Crystal & Method & Minimum distance across the interface d_min [Å] & Interface dipole Δ [eV] \\
\hline
P63/mmc Zr2InN(0001) on Fm-3m CdF2(111) & r2SCAN+rVV10 & 2.21 & -0.104 \\